Q: What does r2SCAN+U give for CoRh2O4 in Fd-3m?
A: The density is 7.04 g/cm3 and the energy above the convex hull of competing phases is -44 meV atom⁻¹.